Crystal & Space group & System & Method & Remark & Result \\
\hline
gaseous MgH2 & - & name: magnesium dihydride & binary-encounter-Bethe (BEB) theory on Hartree-Fock orbitals with an ωB97M-V threshold & not checked against measurements & σ$_{ion}$ (total, electron impact, 10 eV) 0.0367 Å²; σ$_{ion}$ (total, electron impact, 12 eV) 0.572 Å²; σ$_{ion}$ (total, electron impact, 15 eV) 1.66 Å²; σ$_{ion}$ (total, electron impact, 20 eV) 2.92 Å²; σ$_{ion}$ (total, electron impact, 30 eV) 4.05 Å²; σ$_{ion}$ (total, electron impact, 50 eV) 4.39 Å² \\
monoclinic indium gallium zinc oxide (InGaZnO$_{4}$) & P2/m, #10 & substitutional N on the O site complexed with substitutional N on the O site (NO–NO), Ga and Zn ordered in rows, charge +1, Ci but nearly C2h symmetry, atom: the other of the defect's two N, with 1 N, 1 Ga and 2 Zn as neighbours & r2SCAN & the defect has a further local mode, which wasn't calculated & single-atom spring constant k$_{max}$ along the stiffest direction with all other atoms clamped 32.0 eV/Å²; on-site force constant along the intermediate principal axis (all other atoms fixed) 20.9 eV/Å²; on-site IFC (softest axis, other atoms fixed) 6.40 eV/Å² \\
tetragonal (P42/nmc) ZrO$_{2}$ doped with 6.25 at.% Ti (cation basis) & - & stress-free, one quasi-random Zr30Ti2O64 cell & HSE06 on r²SCAN+rVV10 geometries & not checked against measurements & calculated band gap (counting any defect levels) 5.11 eV \\
hexagonal zirconium (Zr) & P6$_{3}$/mmc, #194 & 1/3[2-1-10](0001) slip & PBEsol on r²SCAN geometries & not checked against measurements; the true top may lie between two points & γ$_{usf}$, relaxed parallel as well as perpendicular to the slip plane 249 mJ/m² \\